Task: estimate the r2SCAN on HSE06 geometries result for the Ga-In pair (Ga_Si–In_Si) in diamond cubic silicon (charge -1, spin 1/2, about C3v symmetry, nucleus: Ga with 3 Si at 2.36 to 2.37 Å and 1 In at 2.68 Å, part of the defect and with the most spin).
Answer: net spin on the atom (in its Voronoi cell) 0.267 electrons

Q: What does PBEsol on HSE06 geometries give for the Al-O pair (Al_Si–O_i) in 4H-silicon carbide (4H polytype, charge 0, spin 1/2, on the quasi-cubic site of Si, about Cs symmetry, nucleus: Si with 4 C at 1.82 to 1.88 Å, 1.82 Å from the atom with the most spin, mean of 2 alike)?
A: The net spin on the atom (in its Voronoi cell) is 0.011 electrons.

Q: What does r2SCAN on HSE06 geometries give for the F-H pair (F_O–H_i) in baddeleyite-type hafnium oxide (charge -1, spin 1/2, on the O site with 3 Hf at a mean 2.08 Å, about C1 symmetry, nucleus: Hf with 6 O at 2.10 to 2.20 Å and 1 F at 2.19 Å, with the most spin) (remark: this charge is never the stable one)?
A: The net spin on the atom (in its Voronoi cell) is 0.227 electrons.

Q: What does DD-PBE0 on HSE06 geometries give for the F-vacancy pair (F_O–V_Si) in quartz (silica) [P3221, no. 154] (charge -2, spin 1/2, about C1 symmetry, nucleus: Si with 4 O at 1.58 to 1.66 Å, 3.54 Å from the atom with the most spin) (remark: HSE06, which gave the structure, may spread the hole too far)?
A: The net spin on the atom (in its Voronoi cell) is 0.009 electrons.